First-principles data

MACE-MPA-0 (machine-learned potential) predicts that the point defect Pt_Sc× in Sc-Pt-Zn compound ScPt₂Zn [I4/mmm] (32-site supercell, all Δμ = 0 relative to the elemental phases) has a defect formation enthalpy ΔHf of 2.13 eV.

vdW-DF-cx predicts that a neutral Cd vacancy (site 6 of 6) in Cd6HgTe7 [R3m] (42-atom cell, from the pure elements) (remark: doubtful: it includes the strain energy of another functional's geometry) has a defect formation enthalpy ΔHf of 2.36 eV.

r2SCAN meta-GGA gives a neutral K interstitial in KRuTeO6 [P312] (27-atom cell, from the pure elements) (remark: not the ground state) a defect formation enthalpy ΔHf of -2.96 eV.

PET-OMAD-S (machine-learned potential) predicts that a neutral Cu vacancy in SrPtCuAs2 [P4/nmm] (30-atom cell, from the pure elements) has a defect formation enthalpy ΔHf of 0.32 eV.

PET-OMat-S (machine-learned potential) gives a neutral Sn-on-Ag antisite in AgSn2 [I4/mmm] (27-atom cell, Ag-rich) a defect formation enthalpy ΔHf of 0.25 eV.

HSE06 hybrid DFT predicts that the point defect Ti_Al× in Ti-Ta-Ru-Al compound Ti₂TaRu₄Al [R3m] (32-site supercell, all Δμ = 0 relative to the elemental phases) (remark: doubtful: it includes the strain energy of another functional's geometry) has a defect formation enthalpy ΔHf of 0.94 eV.

HSE06 hybrid DFT predicts that the point defect Oᵢ× in Zn₆S₃Se₂Te [P3m1] (36-site supercell, all Δμ = 0 relative to the elemental phases) has a defect formation enthalpy ΔHf of 0.24 eV.

r2SCAN+rVV10 gives the point defect C_Al× in Zr₃W₃Al₂C₄ (zirconium tungsten aluminum carbide) [P3̄m1] (48-site supercell, all Δμ = 0 relative to the elemental phases) a defect formation enthalpy ΔHf of 4.14 eV.

vdW-DF-C09 gives a neutral Au-on-Zr antisite in Zr4AuGa [P4/mcc] (24-atom cell, from the pure elements) (remark: doubtful: it includes the strain energy of another functional's geometry) a defect formation enthalpy ΔHf of 0.18 eV.

PET-OMat-S (machine-learned potential) gives a neutral Pt vacancy (site 4 of 5) in TiPt12Sn3 [P4/mmm] (32-atom cell, from the pure elements) a defect formation enthalpy ΔHf of 1.29 eV.

HSE06 hybrid DFT gives the point defect V_Se× (site 8 of 8) in TaWMo₂Se₈ (tantalum tungsten molybdenum selenide) [Cm] (24-site supercell, all Δμ = 0 relative to the elemental phases) (remark: doubtful: it includes the strain energy of another functional's geometry) a defect formation enthalpy ΔHf of 2.77 eV.

r2SCAN meta-GGA predicts that the point defect Arᵢ× in Sr-Pd-Zn compound Sr₄Pd₅Zn₃ [P6̄m2] (36-site supercell, all Δμ = 0 relative to the elemental phases) has a defect formation enthalpy ΔHf of 2.88 eV.

r2SCAN+D4 predicts that the point defect Naᵢ× in FrNa₂P (francium sodium phosphide) [Pmmn] (32-site supercell, all Δμ = 0 relative to the elemental phases) has a defect formation enthalpy ΔHf of 1.26 eV.

HSE06 hybrid DFT predicts that the point defect V_S× (site 3 of 6) in MgCd₂S₃ (magnesium cadmium sulfide) [Cm] (36-site supercell, all Δμ = 0 relative to the elemental phases) (remark: doubtful: it includes the strain energy of another functional's geometry) has a defect formation enthalpy ΔHf of 3.10 eV.

HSE06 hybrid DFT predicts that the point defect Ta_Zr× in a sheet of Zr₂TaS₆ (zirconium tantalum sulfide) (27-site supercell, all Δμ = 0 relative to the elemental phases) (remark: doubtful: it includes the strain energy of another functional's geometry) has a defect formation enthalpy ΔHf of 1.62 eV.

SevenNet-l3i5 (machine-learned potential) predicts that the point defect Se_S× (site 3 of 7) in Hf₃TiS₇Se [Cm] (36-site supercell, all Δμ = 0 relative to the elemental phases) (remark: doubtful: it includes the strain energy of another functional's geometry) has a defect formation enthalpy ΔHf of 0.43 eV.

DFT (PBEsol) gives the point defect V_Ta× (next to 1 Ti and 7 W) in Ti-Ta-W compound TiTa₆W₅ [Immm] (24-site supercell, all Δμ = 0 relative to the elemental phases) a defect formation enthalpy ΔHf of 4.71 eV.

r2SCAN meta-GGA predicts that a neutral Zr vacancy in ZrPt5As [P4/mmm] (28-atom cell, from the pure elements) has a defect formation enthalpy ΔHf of 3.88 eV.

PET-OMAD-S (machine-learned potential) predicts that the point defect V_Nb× in ZrTa₂NbN₄ (zirconium tantalum niobium nitride) [P6̄m2] (32-site supercell, all Δμ = 0 relative to the elemental phases) has a defect formation enthalpy ΔHf of 1.62 eV.

MS1 gives a neutral Nb-on-Ta antisite in Ta6Nb [R-3] (35-atom cell, Ta-rich) (remark: doubtful: it includes the strain energy of another functional's geometry) a defect formation enthalpy ΔHf of -0.10 eV.

PBEsol+D3(BJ) gives a neutral Se vacancy (site 2 of 2) in Zn8S5Se3 [Pmm2] (32-atom cell, from the pure elements) a defect formation enthalpy ΔHf of 3.44 eV.

DFT-LDA gives the point defect Hᵢ× in cubic perovskite cesium manganese chloride (30-site supercell, all Δμ = 0 relative to the elemental phases) (remark: doubtful: it includes the strain energy of another functional's geometry) a defect formation enthalpy ΔHf of 1.21 eV.

PET-OMAD-S (machine-learned potential) predicts that a neutral Ge vacancy (5-fold site) in La2Pd4Ge3Si [P-4m2] (30-atom cell, from the pure elements) has a defect formation enthalpy ΔHf of 2.20 eV.

AM05 gives the point defect V_Ni× (next to 8 Al, 2 Co and 4 Rh) in Rh-Co-Ni-Al compound Rh₃CoNi₃Al₇ [P1] (28-site supercell, all Δμ = 0 relative to the elemental phases) (remark: doubtful: it includes the strain energy of another functional's geometry) a defect formation enthalpy ΔHf of 1.17 eV.